Computed values

| crystal | symmetry | functional | result | measured |
|---|---|---|---|---|
| SnS | R3m, rhombohedral | r2SCAN+rVV10 | ρ 5.10 g/cm^3; cohesive energy (E<sub>coh</sub>) 3.70 eV/atom | SnS (Pnma): density 5.08 g/cm³ (288 to 298 K), cohesive energy 682 kJ/mol, or 3.53 eV per atom (heats of formation) |
| Sr<sub>4</sub>Sb<sub>2</sub>O | I4mm, tetragonal | DFT (r2SCAN) | ρ 4.71 g/cm^3; E<sub>hull</sub> (compound itself excluded from the hull) -72 meV/atom; cohesive energy (E<sub>coh</sub>) 3.97 eV/atom | - |
| Zr<sub>16</sub>Co<sub>2</sub>As<sub>17</sub> | P-3m1, trigonal | DFT (r2SCAN) | ρ 6.85 g/cm^3; E<sub>hull</sub> (compound itself excluded from the hull) 17 meV/atom; cohesive energy (E<sub>coh</sub>) 5.48 eV/atom; total density of states (TDOS) at E<sub>F</sub> 0.38 per eV per atom | - |
| CsTi9AlSn2Bi4 | P-6m2 | r2SCAN+rVV10 | ρ 6.76 g/cm^3; E<sub>hull</sub> (compound itself excluded from the hull) 64 meV/atom; cohesive energy (E<sub>coh</sub>) 4.21 eV/atom; total density of states (TDOS) at E<sub>F</sub> 0.59 per eV per atom | - |
| TmAlO3 | Pnma | DFT (r2SCAN) | ρ 8.18 g/cm^3 | - |
| Ta6PdSb | Cmcm | DFT-PBEsol | ρ 14.46 g/cm^3; E<sub>hull</sub> (compound itself excluded from the hull) 117 meV/atom; total density of states (TDOS) at E<sub>F</sub> 0.77 per eV per atom | - |
| Ta10As3Se2 | Cmme | DFT (r2SCAN) | ρ 13.02 g/cm^3; E<sub>hull</sub> (compound itself excluded from the hull) 43 meV/atom; cohesive energy (E<sub>coh</sub>) 6.68 eV/atom; total density of states (TDOS) at E<sub>F</sub> 0.34 per eV per atom | - |
| Cu<sub>2</sub>Mg<sub>10</sub>Zn<sub>13</sub>Te<sub>24</sub> | Pm, monoclinic | DFT (r2SCAN) | ρ 4.87 g/cm^3; cohesive energy (E<sub>coh</sub>) 2.71 eV/atom | - |
| NaLa<sub>23</sub>V<sub>7</sub>O<sub>44</sub>(PO<sub>4</sub>) | P1, triclinic | hybrid DFT (HSE06) | ρ 5.71 g/cm^3; E<sub>hull</sub> (compound itself excluded from the hull) 64 meV/atom | - |
| Ti3V2W(PO4)6 | R3 | r2SCAN+U | ρ 3.70 g/cm^3; E<sub>hull</sub> (compound itself excluded from the hull) 27 meV/atom | - |
| CuInHfS<sub>4</sub> | Imma, orthorhombic | r2SCAN+rVV10 | ρ 5.67 g/cm^3; E<sub>hull</sub> (compound itself excluded from the hull) 16 meV/atom; cohesive energy (E<sub>coh</sub>) 4.80 eV/atom | - |
| Zr<sub>8</sub>Pb<sub>3</sub>C<sub>7</sub> | P-6m2, hexagonal | DFT (r2SCAN) | ρ 8.14 g/cm^3; E<sub>hull</sub> (compound itself excluded from the hull) 23 meV/atom; cohesive energy (E<sub>coh</sub>) 6.79 eV/atom; total density of states (TDOS) at E<sub>F</sub> 0.29 per eV per atom | - |